{"formula": "cubic K3GaH6", "sg": "Fm-3m", "xc": "HSE06 hybrid DFT", "calculated E_g [eV]": 2.7}
{"formula": "orthorhombic NaLiTe", "sg": "Pnma", "case": "(010) surface plane, 11.4 Å film", "xc": "rSCAN", "calculated E_g [eV]": 2.6}
{"formula": "trigonal Li2CeN2", "sg": "P-3m1", "xc": "HSE06 hybrid DFT", "calculated E_g [eV]": 2.8}
{"formula": "Mg3Pd4As", "sg": "C2/m", "xc": "r2SCAN meta-GGA", "calculated E_g [eV]": 0.0}
{"formula": "monoclinic Cd2ZnHg5S2Te6", "sg": "Cm", "xc": "TPSSh", "calculated E_g [eV]": 0.4}
{"formula": "orthorhombic HfTa2C2", "sg": "Immm", "case": "(010) surface plane, 6.5 Å film", "xc": "DFT (PBEsol)", "calculated E_g [eV]": 0.0}
{"formula": "monoclinic HfTe2Cl2", "sg": "C2/m", "xc": "rev-vdW-DF2", "calculated E_g [eV]": 0.0}
{"formula": "tetragonal Nb3Au2", "sg": "I4/mmm", "xc": "HISS", "calculated E_g [eV]": 0.0}
{"formula": "monoclinic SrLaAgSe3", "sg": "P21/m", "case": "(100) surface plane, 7.6 Å film", "xc": "HISS+SOC", "calculated E_g [eV]": 2.3}
{"formula": "Zr4PdAu", "sg": "P4/mmm", "xc": "rMS-RPBEl", "calculated E_g [eV]": 0.0}
{"formula": "TiTa2W8", "case": "(001) film, about 14 Å thick (on the ordered crystal's own axes), with Nb for the outermost W", "xc": "HSEsol", "calculated E_g [eV]": 0.0}
{"formula": "Sc4PdIn3", "sg": "P4/mmm", "xc": "HSEsol", "calculated E_g [eV]": 0.0}
{"formula": "tetragonal La2SnGe2", "sg": "P4/mbm", "xc": "HSE06 hybrid DFT", "calculated E_g [eV]": 0.0}
{"formula": "MgScZr2", "case": "(110) film, about 9 Å thick, with Cd for the outermost Mg", "xc": "HISS+SOC", "calculated E_g [eV]": 0.0}
{"formula": "LaIr2Al2", "sg": "P4/nmm", "xc": "r2SCAN meta-GGA", "calculated E_g [eV]": 0.0}
{"formula": "orthorhombic In3P2Sb", "sg": "Pmm2", "xc": "DFT (PBEsol)", "calculated E_g [eV]": 0.0}
{"formula": "YPd2Ga", "case": "(100) film, about 7 Å thick, with Si for the outermost Ga", "xc": "DFT-LDA", "calculated E_g [eV]": 0.0}
{"formula": "monoclinic Cd5HgTe6", "sg": "C2", "case": "(100) surface plane, 20.7 Å film", "xc": "HSE06 hybrid DFT", "calculated E_g [eV]": 1.6}
{"formula": "trigonal Mg2Al2S3Te2", "sg": "P-3m1", "xc": "SCAN+rVV10", "calculated E_g [eV]": 2.5}
{"formula": "VCo3", "sg": "Pm-3m", "xc": "r2SCAN meta-GGA", "calculated E_g [eV]": 0.0}
{"formula": "3C-barium ruthenium trioxide", "xc": "HSE06 hybrid DFT", "calculated E_g [eV]": 0.0}
{"formula": "hexagonal WSi2", "sg": "P6222", "xc": "MN15", "calculated E_g [eV]": 1.8, "experiment": "WSi2 (hexagonal, P6222): band gap 0.4 eV (film, thermal gap from intrinsic region above 800 K, metastable phase, sheet resistivity vs temperature)"}
{"formula": "orthorhombic Y2Al", "sg": "Pnma", "case": "(010) surface plane, 7.6 Å film", "xc": "DFT (PBEsol)", "calculated E_g [eV]": 0.0}
{"formula": "BaPtGa2", "sg": "R-3m", "case": "(11-20) surface, 4.3 Å film", "xc": "HSE06 hybrid DFT", "calculated E_g [eV]": 0.0}